Computed values

| formula | symmetry | observed | theory | result |
|---|---|---|---|---|
| monoclinic Rb$_{2}$NpPuS$_{4}$ | P2/m | - | r²SCAN+rVV10 | sizes of spin moments (with spin-orbit coupling, Np) 3.48 μB; sizes of spin moments (with spin-orbit coupling, Pu) 4.62 μB; net spin moment (with spin-orbit coupling) 8.72 μB per formula unit |
| Sc5Si6 | Cmmm | - | r2SCAN | nearest neighbours (Si–Si) 2.27 Å; nearest neighbours (Sc–Si) 2.72 Å |
| Au7Sn2Ge2 | C2/m | - | r2SCAN | energy of formation 0.1 eV per atom |
| monoclinic Ba$_{2}$CdBr$_{6}$ | P2$_{1}$/c | - | r²SCAN+rVV10 | electron mass (along b) 0.52 m_e; electron mass (at 5° from c) 0.54 m_e; electron mass (at 5° from the normal to the bc plane) 0.66 m_e |
| monoclinic TlPdInF$_{6}$ | C2 | - | r2SCAN | theoretical least direct gap 1.65 eV; theoretical band gap with spin-orbit coupling 1.56 eV |
| cubic Ba$_{4}$SiAs$_{4}$ | P$\bar{4}$3n | - | r²SCAN+rVV10 | band centre from the valence band top (filled shells, As 4p) -1.31 eV |
| monoclinic BaPt(CN)$_{4}$·4H$_{2}$O | C2/c | refractive index = 1.6704 (monoclinic, yellow, at 589.6 nm) | r²SCAN+rVV10 shifted to the HSE06 gap | refractive index at 589 nm (nearly perpendicular to the bc plane) 1.83; refractive index at 589 nm (along b) 1.85; refractive index at 589 nm (at 7° from c) 3.93 |
| monoclinic MnIBr | P2$_{1}$/c | - | r²SCAN+U+rVV10 | electrons per atom (filled shells, Mn 3d) 5.2; band centre from the valence band top (filled shells, Mn 3d) -3.71 eV; electrons per atom (filled shells, I 5p) 5.5; band centre from the valence band top (filled shells, I 5p) -1.84 eV; electrons per atom (filled shells, Br 4p) 5.6; band centre from the valence band top (filled shells, Br 4p) -2.62 eV |
| K3Tb2ScS6 | C2/m | - | r²SCAN+rVV10 | electron density of states mass 1.5 m_e; effective density of conduction states at 300 K 4.4e+19 per cm³; distance to the next conduction band 0.39 eV; hole mass 0.83 m_e; hole density of states mass 1.6 m_e; effective density of valence states at 300 K 5e+19 per cm³ |
| orthorhombic SrCa$_{3}$Pd | Pmn2$_{1}$ | - | r²SCAN+rVV10 | interband ε2 (0.5 eV) 85; interband ε2 (0.75 eV) 56; interband ε2 (1 eV) 31; interband ε2 (1.25 eV) 18; interband ε2 (1.5 eV) 11; interband ε2 (2 eV) 4.7 |
| orthorhombic La$_{3}$Rh$_{4}$Sb$_{4}$ | Immm | - | r2SCAN | states at the Fermi level 0.45 per eV per atom |
| orthorhombic Cs$_{4}$AgAu$_{3}$ | Pmm2 | - | r2SCAN | colour CIELAB (L*) 61; colour CIELAB (a*) 0.00; colour CIELAB (b*) -1; colour CIELAB (C*) 1 |